gas-phase reaction WH6 + H2O → WH5(OH) + H2 | transition-state theory on r2SCAN-D4//PBE0-D3(BJ) (remark: not checked against measurements; the reactants first form a complex; the barrier from the reactants' complex may be much higher; at the collision or kT/h limit) | base-10 logarithm of the per-molecule reaction rate in s⁻¹ at 200 °C and p(co-reactant) = 100 Pa: 7.0
the gas-phase reaction RuCp(dmpd) + NH3 → Ru(dmpd)(NH2) + CpH, dmpd: 2,4-dimethylpentadienyl | transition-state theory on PBE0-D3(BJ) (remark: not checked against measurements; the saddle lies below the separated products; the barrier from the reactants' complex may be much higher) | base-10 logarithm of the per-molecule reaction rate in s⁻¹ at 200 °C and p(co-reactant) = 100 Pa: -17.7 | base-10 logarithm of the per-molecule reaction rate in s⁻¹ at 300 °C and p(co-reactant) = 100 Pa: -14.3 | base-10 logarithm of the per-molecule reaction rate in s⁻¹ at 400 °C and p(co-reactant) = 100 Pa: -11.9
gas-phase reaction SiF4 + H2O → SiF3(OH) + HF | transition-state theory on PBE0-D3(BJ) (remark: not checked against measurements; the barrier from the reactants' complex may be much higher) | base-10 logarithm of the per-molecule reaction rate in s⁻¹ at 200 °C and p(co-reactant) = 100 Pa: -6.9 | base-10 logarithm of the per-molecule reaction rate in s⁻¹ at 300 °C and p(co-reactant) = 100 Pa: -5.1 | base-10 logarithm of the per-molecule reaction rate in s⁻¹ at 400 °C and p(co-reactant) = 100 Pa: -3.8
gas-phase reaction CrO2Cl2 + HF → CrO2FCl + HCl | transition-state theory on PBE0-D3(BJ) (remark: not checked against measurements; the barrier from the reactants' complex may be much higher) | base-10 logarithm of the per-molecule reaction rate in s⁻¹ at 200 °C and p(co-reactant) = 100 Pa: -5.2 | base-10 logarithm of the per-molecule reaction rate in s⁻¹ at 300 °C and p(co-reactant) = 100 Pa: -3.8 | base-10 logarithm of the per-molecule reaction rate in s⁻¹ at 400 °C and p(co-reactant) = 100 Pa: -2.8
gas-phase reaction Sn(OiPr)4 + HF → SnF(OiPr)3 + iPrOH | transition-state theory on ωB97M-V//PBE0-D3(BJ) (remark: not checked against measurements; the saddle lies below the separated products; the reactants first form a complex; the barrier from the reactants' complex may be much higher) | base-10 logarithm of the per-molecule reaction rate in s⁻¹ at 200 °C and p(co-reactant) = 100 Pa: 6.2 | base-10 logarithm of the per-molecule reaction rate in s⁻¹ at 300 °C and p(co-reactant) = 100 Pa: 5.7 | base-10 logarithm of the per-molecule reaction rate in s⁻¹ at 400 °C and p(co-reactant) = 100 Pa: 5.3
gas-phase reaction AlEt3 + NH3 → AlEt2(NH2) + C2H6 | transition-state theory on ωB97M(2)//PBE0-D3(BJ) (remark: not checked against measurements; the barrier from the reactants' complex may be much higher) | base-10 logarithm of the per-molecule reaction rate in s⁻¹ at 200 °C and p(co-reactant) = 100 Pa: 0.2 | base-10 logarithm of the per-molecule reaction rate in s⁻¹ at 300 °C and p(co-reactant) = 100 Pa: 0.7 | base-10 logarithm of the per-molecule reaction rate in s⁻¹ at 400 °C and p(co-reactant) = 100 Pa: 1.0
gas-phase reaction Si(NCO)4 + H2O → Si(NCO)3(OH) + HNCO | transition-state theory on PBE0-D3(BJ) (remark: not checked against measurements; the barrier from the reactants' complex may be much higher) | base-10 logarithm of the per-molecule reaction rate in s⁻¹ at 200 °C and p(co-reactant) = 100 Pa: -9.1 | base-10 logarithm of the per-molecule reaction rate in s⁻¹ at 300 °C and p(co-reactant) = 100 Pa: -7.1 | base-10 logarithm of the per-molecule reaction rate in s⁻¹ at 400 °C and p(co-reactant) = 100 Pa: -5.7
gas-phase reaction InMe2Cl + HF → InMeFCl + CH4 | transition-state theory on CCSD(T)//PBE0-D3(BJ) (remark: not checked against measurements; the barrier from the reactants' complex may be much higher) | base-10 logarithm of the per-molecule reaction rate in s⁻¹ at 200 °C and p(co-reactant) = 100 Pa: -1.1 | base-10 logarithm of the per-molecule reaction rate in s⁻¹ at 300 °C and p(co-reactant) = 100 Pa: -0.3 | base-10 logarithm of the per-molecule reaction rate in s⁻¹ at 400 °C and p(co-reactant) = 100 Pa: 0.2